Computed values

- NbP (Fm-3m): r²SCAN average DOS within approximately ±0.2 eV of the Fermi level 0.707 states/eV per atom, ⟨vF⟩ 7.276 10⁵ m/s
- SnWS3Se (P3m1), (0001) in-plane biaxial strain of +2%: PBE+D3(BJ) average DOS within approximately ±0.2 eV of the Fermi level 0.249 states/eV per atom, average in-plane stress (tensile positive) 2.303 GPa
- ordered NiGa0.5Al0.5 (P4/mmm), (110)-plane biaxial strain: +2%, cell clamped out of plane: DFT-LDA average DOS within approximately ±0.2 eV of the Fermi level 0.417 states/eV per atom, ⟨vF⟩ 6.929 10⁵ m/s, strain energy 11.52 meV per atom, average in-plane stress (tensile positive) 7.508 GPa
- MoTiS3 (P21/m), (001) in-plane biaxial strain of -0.75%: GGA-PBEsol average DOS within approximately ±0.2 eV of the Fermi level 0.331 states/eV per atom, strain energy 1.277 meV per atom, average in-plane stress (tensile positive) -1.549 GPa